Crystal & Space group & Functional & Result \\
\hline
Cs2Na(CO3)2 & R-3m & r²SCAN & Drude plasma energy ħΩ_p 0.48 eV; v_F,rms 0.40 ×10⁵ m/s; ρλ 92.3 ×10⁻¹⁶ Ω m²; lowest plasma frequency ω_p 0.18 eV; ω_p,max 0.58 eV; product of bulk resistivity and mean free path (ρ_0λ) along the optimal axis 66.3 ×10⁻¹⁶ Ω m² \\
La4RhPTe2 & P2/m & r²SCAN+rVV10 & Drude plasma energy ħΩ_p 2.08 eV; v_F,rms 2.47 ×10⁵ m/s; ρλ 30.2 ×10⁻¹⁶ Ω m²; lowest plasma frequency ω_p 1.48 eV; ω_p,max 2.51 eV; product of bulk resistivity and mean free path (ρ_0λ) along the optimal axis 21.1 ×10⁻¹⁶ Ω m² \\
NiCu5 & Cm & r²SCAN & Drude plasma energy ħΩ_p 6.53 eV; v_F,rms 6.38 ×10⁵ m/s; ρλ 7.77 ×10⁻¹⁶ Ω m²; lowest plasma frequency ω_p 6.38 eV; ω_p,max 6.71 eV; product of bulk resistivity and mean free path (ρ_0λ) along the optimal axis 6.60 ×10⁻¹⁶ Ω m² \\
Ag5Au7 & C2/m & r²SCAN & Drude plasma energy ħΩ_p 7.41 eV; v_F,rms 12.0 ×10⁵ m/s; ρλ 11.0 ×10⁻¹⁶ Ω m²; lowest plasma frequency ω_p 7.08 eV; ω_p,max 7.63 eV; product of bulk resistivity and mean free path (ρ_0λ) along the optimal axis 10.5 ×10⁻¹⁶ Ω m² \\
Sc2Ni3Ge5 & Cmc21 & r²SCAN & Drude plasma energy ħΩ_p 2.17 eV; v_F,rms 2.83 ×10⁵ m/s; ρλ 33.9 ×10⁻¹⁶ Ω m²; lowest plasma frequency ω_p 1.45 eV; ω_p,max 2.46 eV; product of bulk resistivity and mean free path (ρ_0λ) along the optimal axis 23.9 ×10⁻¹⁶ Ω m² \\
Nb3Fe8Ir & R3m & r²SCAN & Drude plasma energy ħΩ_p 2.28 eV; v_F,rms 1.69 ×10⁵ m/s; ρλ 17.8 ×10⁻¹⁶ Ω m²; lowest plasma frequency ω_p 2.13 eV; ω_p,max 2.35 eV; product of bulk resistivity and mean free path (ρ_0λ) along the optimal axis 16.7 ×10⁻¹⁶ Ω m² \\
W2CrMn5B2 & P4/mbm & r²SCAN & Drude plasma energy ħΩ_p 2.62 eV; v_F,rms 2.25 ×10⁵ m/s; ρλ 17.8 ×10⁻¹⁶ Ω m²; lowest plasma frequency ω_p 1.67 eV; ω_p,max 3.87 eV; product of bulk resistivity and mean free path (ρ_0λ) along the optimal axis 9.24 ×10⁻¹⁶ Ω m² \\
Ti3Ni3Pt2 & Pmmm & r²SCAN & Drude plasma energy ħΩ_p 3.78 eV; v_F,rms 3.54 ×10⁵ m/s; ρλ 13.4 ×10⁻¹⁶ Ω m²; lowest plasma frequency ω_p 3.12 eV; ω_p,max 4.80 eV; product of bulk resistivity and mean free path (ρ_0λ) along the optimal axis 8.43 ×10⁻¹⁶ Ω m² \\
TlTe2O6 & Fd-3m & r²SCAN & Drude plasma energy ħΩ_p 1.40 eV; v_F,rms 6.07 ×10⁵ m/s; ρλ 160 ×10⁻¹⁶ Ω m² \\
PdCu3Ga3 & P63/m & r²SCAN & Drude plasma energy ħΩ_p 6.36 eV; v_F,rms 9.53 ×10⁵ m/s; ρλ 11.9 ×10⁻¹⁶ Ω m²; lowest plasma frequency ω_p 5.67 eV; ω_p,max 7.54 eV; product of bulk resistivity and mean free path (ρ_0λ) along the optimal axis 8.75 ×10⁻¹⁶ Ω m² \\
PdPtIn2 & Fm-3m & r²SCAN & Drude plasma energy ħΩ_p 7.82 eV; v_F,rms 11.5 ×10⁵ m/s; ρλ 9.34 ×10⁻¹⁶ Ω m² \\
Nb3Te4 & P63/m & r²SCAN+rVV10 & Drude plasma energy ħΩ_p 1.61 eV; v_F,rms 2.19 ×10⁵ m/s; ρλ 48.8 ×10⁻¹⁶ Ω m²; lowest plasma frequency ω_p 0.50 eV; ω_p,max 2.70 eV; product of bulk resistivity and mean free path (ρ_0λ) along the optimal axis 17.9 ×10⁻¹⁶ Ω m² \\
Co2RuGa4 & I4/mmm & r²SCAN & Drude plasma energy ħΩ_p 3.77 eV; v_F,rms 5.54 ×10⁵ m/s; ρλ 19.7 ×10⁻¹⁶ Ω m²; lowest plasma frequency ω_p 3.53 eV; ω_p,max 4.22 eV; product of bulk resistivity and mean free path (ρ_0λ) along the optimal axis 15.8 ×10⁻¹⁶ Ω m² \\
LaY2Ga6 & P6/mmm & r²SCAN & Drude plasma energy ħΩ_p 4.09 eV; v_F,rms 6.01 ×10⁵ m/s; ρλ 18.5 ×10⁻¹⁶ Ω m²; lowest plasma frequency ω_p 3.87 eV; ω_p,max 4.19 eV; product of bulk resistivity and mean free path (ρ_0λ) along the optimal axis 17.8 ×10⁻¹⁶ Ω m² \\
Mg2ScTa3N6 & C2/m & r²SCAN & Drude plasma energy ħΩ_p 4.95 eV; v_F,rms 5.70 ×10⁵ m/s; ρλ 12.1 ×10⁻¹⁶ Ω m²; lowest plasma frequency ω_p 3.36 eV; ω_p,max 5.83 eV; product of bulk resistivity and mean free path (ρ_0λ) along the optimal axis 8.98 ×10⁻¹⁶ Ω m² \\
Sr3Ni2Ga9 & Immm & r²SCAN & Drude plasma energy ħΩ_p 3.60 eV; v_F,rms 4.83 ×10⁵ m/s; ρλ 19.6 ×10⁻¹⁶ Ω m²; lowest plasma frequency ω_p 2.60 eV; ω_p,max 4.36 eV; product of bulk resistivity and mean free path (ρ_0λ) along the optimal axis 14.0 ×10⁻¹⁶ Ω m² \\